First-principles data

the dissociation of adsorbed HCOOH into adsorbed COOH and H on the Rh(111) surface precovered with 1.9 MeCp ligands per nm² (periodic surface cell of 1.57 square nanometres) was studied in harmonic transition-state theory on optB88-vdW//rev-vdW-DF2 (remark: the same calculation in rev-vdW-DF2 missed its lab check on clean surfaces' barriers; any barrier to entering the layer is left out), where its log10 of the reactive uptake coefficient at 300 °C, excluding site blocking by the layer equals -1.2.
Within harmonic transition-state theory on r2SCAN+rVV10//rev-vdW-DF2, the reaction Mo((CH3)3CN)2Cl2* → Mo((CH3)3CN)2Cl* + Cl* on Mo(110) precovered with 2.3 (CH3)3CN per nm² (periodic surface cell of 1.75 square nanometres) (remark: the same calculation in rev-vdW-DF2 missed its lab check on clean surfaces' barriers; the saddle has no imaginary mode on a rigid slab; may be too fast, as any rise to the separated fragments isn't counted) is found to have a log10 of the reactive uptake coefficient at 300 °C, excluding site blocking by the layer of 0.0.
the reaction Ru(dmbd)(CO)3* → Ru(dmbd)(CO)2* + CO* on Ru(10-15) precovered with 5.9 CO per nm² (1.69 nm² cell, dmbd: 2,3-dimethylbutadiene) was studied in harmonic transition-state theory on rev-vdW-DF2 (remark: this method missed its lab check on clean surfaces' barriers; any barrier to entering the layer is left out; no saddle, and the path may rise further; may be too fast, as any rise to the separated fragments isn't counted), where its log10 of the reactive uptake coefficient at 300 °C, excluding site blocking by the layer equals 0.0.
the reaction Ir(EtCp)(cod)* → Ir(cyclo[CCH2CH2CHCHCH2CH2CH])(EtCp)* + H* on Ir(211) precovered with 7.7 O per nm² (1.82 nm² cell, cod: 1,5-cyclooctadiene) was studied in harmonic transition-state theory on r2SCAN+rVV10//rev-vdW-DF2 (remark: the same calculation in rev-vdW-DF2 missed its lab check on clean surfaces' barriers; the barrier may be too high, as the path starts above the reactants' lowest state; any barrier to entering the layer is left out; may be too fast, as any rise to the separated fragments isn't counted), where its log10 of the reactive uptake coefficient at 300 °C, excluding site blocking by the layer equals 0.0.